Simulation summary

r²SCAN+rVV10 run on Cd8Hg3RuSe4Te8 (Cm) finished: calculated band gap = 0.32 eV
r²SCAN run on CuInNd2S5 (Pnma), neutral S vacancy (V_{S}) (remark: 4f moments left out) finished: change of the net moment by a vacancy = 0.00 μB
r²SCAN+rVV10 run on ordered Ba0.25Sr0.75TiO3 (Im-3m), (100) slab finished: surface energy = 1.55 J/m2
r²SCAN run on NbRe (Pm-3m) finished: formation energy = -0.36 eV/atom
r²SCANh run on AgAl8Bi22O48Y (P1) finished: calculated band gap = 1.85 eV
r²SCAN+rVV10 run on S2SbSe2Sn (P-3m1) finished: formation energy = -0.31 eV/atom
r²SCAN run on Cu5O3 (P-3m1), (11-20) surface finished: work function = 5.20 eV
r²SCAN run on Mn2Fe3O2 (I4/mmm) finished: volume = 11.4 Å³/atom
r²SCAN+rVV10 run on Ca6Li2Mg3S12Zr (C2) finished: binding energy of a hydrogen-like donor = 135.3 meV, orbital radius of a hydrogen-like donor = 4.3 Å, static permittivity that screens a point charge = 13.1
r²SCAN run on LaB2C (R-3m), (11-23) surface finished: surface energy = 1.24 J/m2
PBEsol run on N3Pt2Ti4 (P-3m1) finished: shear modulus = 120 GPa, Young's modulus = 310 GPa
HSE06, as a correction to r²SCAN+rVV10 run on GeS3Si (P21/c), (100) slab finished: ionisation energy by HSE06 at the most stable face = 6.35 eV, electron affinity by HSE06 = 3.47 eV
r²SCAN+rVV10 run on Br3PSr3 (I4132) finished: density = 3.74 g/cm³, energy above competing phases = -4 meV/atom, cohesive energy = 4.06 eV/atom
r²SCAN+rVV10 run on In31MoS8Se40 (P1) finished: net magnetic moment = 0.00 μB/atom
r²SCAN run on CeSi2 (I41/amd), elements: metals (remark: another defect is cheaper) finished: energy of the cheapest swap of two unlike atoms = 5.22 eV
r²SCANh run on H3Mg46N31 (P1) finished: formation energy = -0.84 eV/atom
r²SCAN run on LaNaO6Ti2 (Pmc21), (011) slab finished: surface energy = 1.15 J/m2
RPBE run on CoMn (P4mm) (remark: on (001)) finished: potential of zero charge in RPBE = -1.27 V, double layer's capacitance in RPBE = 19.5 μF/cm²
r²SCAN run on Mg2Ni3Pt (P63/mmc), (10-11) slab finished: surface energy = 1.79 J/m2
r²SCAN+U run on Al4Mo2O9 (P-3c1) finished: calculated least direct gap = 4.39 eV
r²SCAN+rVV10 run on LuO4Y (P21/m) finished: net magnetic moment = 0.00 μB/atom
r²SCAN run on Hf2N3Ra (P-3m1) finished: formation energy = -1.49 eV/atom
the study of a defect (r²SCAN+rVV10, against HSE06's band edges) run on wurtzite-derived N2SiZn, C-for-N substitution (C_{N}) finished: defect's formation energy in mid-gap, under the growth that favours it = 1.95 eV
r²SCAN run on Sc2InS4 (Fd-3m) finished: bulk modulus = 58 GPa